Simulation summary

When a silver interstitial defect in hexagonal GaN (charge +2, spin 1/2, about Cs symmetry, nucleus: Ga with 4 N at 1.90 to 1.95 Å, 1.9 Å from the atom with the most spin) is calculated with PBEsol on HSE06 geometries, the ⁶⁹Ga quadrupolar coupling constant CQ is 15.5 MHz and the spin density integrated over the atom's Voronoi cell is -0.001 electrons.
We ran r²SCAN on HSE06 geometries on oxygen-site selenium in β-Ga2O3 [C2/m] (charge +3, spin 1/2, on the O site with 3 Ga at a mean 1.91 Å, about C1 symmetry, nucleus: Ga with 5 O at 1.89 to 2.03 Å and 1 Se at 2.63 Å, 2.63 Å from the atom with the most spin) (remark: this charge is never the stable one) and found that its ⁶⁹Ga quadrupolar coupling constant CQ is -10.3 MHz and its spin density integrated over the atom's Voronoi cell is 0.023 electrons.
We ran PBEsol on HSE06 geometries on magnesium-site gallium neighboring oxygen-site nitrogen in rock-salt MgO (charge +1, spin 1/2, about C2v symmetry, nucleus: Ga with 1 N at 1.99 Å and 5 O at 2.02 to 2.06 Å, part of the defect, 1.99 Å from the atom with the most spin) and found that its ⁶⁹Ga quadrupolar coupling constant CQ is -23.3 MHz and its spin density integrated over the atom's Voronoi cell is -0.005 electrons.
We ran HSE06 on aluminum-site gallium neighboring aluminum-site yttrium in sapphire (Al2O3) (charge +1, spin 1/2, about C1 symmetry, nucleus: Ga with 5 O at 1.84 to 2.10 Å, part of the defect, 2.44 Å from the atom with the most spin) and found that its ⁶⁹Ga quadrupolar coupling constant CQ is 26.2 MHz, its nuclear quadrupole coupling asymmetry η is 0.59, its spin density integrated over the atom's Voronoi cell is -0.003 electrons, its s-orbital spin population in the atom's PAW sphere is -0.003 electrons, its integrated p spin density inside the atomic PAW sphere is -0.005 electrons and its d-projected spin magnetization within the atom's PAW sphere is 0.003 electrons.
We ran PBEsol on HSE06 geometries on zirconium-site gallium neighboring zirconium-site titanium in baddeleyite (ZrO2) (charge 0, spin 1/2, about C1 symmetry, nucleus: Ga with 4 O at 1.90 to 1.99 Å, part of the defect, 2.61 Å from the atom with the most spin) (remark: a lower, rearranged state exists) and found that its ⁶⁹Ga quadrupolar coupling constant CQ is 25.1 MHz and its spin density integrated over the atom's Voronoi cell is -0.002 electrons.
We ran PBEsol on HSE06 geometries on zinc-site lithium neighboring a fluorine interstitial defect in InGaZnO4 [P2/m] (Ga and Zn ordered in rows, charge +1, spin 3/2, about C1 symmetry, nucleus: Ga with 5 O at 1.85 to 2.07 Å, 4.31 Å from the atom with the most spin) and found that its ⁶⁹Ga quadrupolar coupling constant CQ is 10.3 MHz and its spin density integrated over the atom's Voronoi cell is -0.007 electrons.
When carbon-site chlorine neighboring silicon-site gallium in 4H-SiC [P6_3mc] (4H polytype, charge -1, spin 1/2, on the hexagonal site of C and the hexagonal site of Si, about C1 symmetry, nucleus: Ga with 3 C at 1.93 to 1.94 Å and 1 Cl at 2.32 Å, part of the defect, 3.83 Å from the atom with the most spin) is calculated with DD-PBE0 on HSE06 geometries, the ⁶⁹Ga quadrupolar coupling constant CQ is 94.4 MHz and the spin density integrated over the atom's Voronoi cell is 0.000 electrons.